DFT results

crystal & space group & case & method & result \\
\hline
Ag3RhPt5 & Fmm2 & - & DFT (PBEsol) & density of states within about 0.4 eV of the Fermi level 1.205 states/eV per atom; shear modulus (Hill average) 67.61 GPa; Young's modulus (Hill average) 183.7 GPa; highest zone-centre vibration of the computed cell 197.4 cm⁻¹; energy of mixing from Rh4Pt5 and Ag4Pt5 in the I4/mmm structure 52.87 meV/atom; Poisson's ratio (Hill average) 0.359 \\
orthorhombic Sc$_5$Rh$_2$Au & Fmmm, no. 69 & neutral Au-site vacancy, 32-atom cell & hybrid DFT (HSE06) & density of states within about 0.4 eV of the Fermi level 0.669 states/eV per atom \\
VSnS4 & P2/c & - & DFT (r2SCAN) & density of states within about 0.4 eV of the Fermi level 0.225 states/eV per atom; spin polarisation near the Fermi level 91.26 %; largest spin moment on one atom 1.073 μB \\
trigonal HfCoAl & P31m, no. 157 & Zn at the Co position (9-fold site), 1 in 9 & r²SCAN+rVV10 & density of states within about 0.4 eV of the Fermi level 0.590 states/eV per atom \\
orthorhombic Ru$_3$PtAl$_4$ & Pmmm, no. 47 & Si at the Al position (next to 6 Al and 8 Ru), 1 in 16 & r²SCAN+SOC & density of states within about 0.4 eV of the Fermi level 0.446 states/eV per atom \\
Pt5Ni6 & P1 & neutral Ni vacancy (site 5 of 6), 33-atom cell & DFT (r2SCAN) & density of states within about 0.4 eV of the Fermi level 0.958 states/eV per atom; spin polarisation near the Fermi level -56.89 %; net spin moment of the cell 20.09 μB; largest spin moment on one atom 1.033 μB \\
rhombohedral Ti$_5$In$_2$N$_3$ & R$\bar{3}$m, no. 166 & Ga at the In position, 1 in 8 & N12 & density of states within about 0.4 eV of the Fermi level 0.534 states/eV per atom \\
Zr5Ga4 & P63/mcm & Ge substituting for Ga (8-fold site), 1 in 16 & hybrid DFT (HSE06) & density of states within about 0.4 eV of the Fermi level 0.666 states/eV per atom \\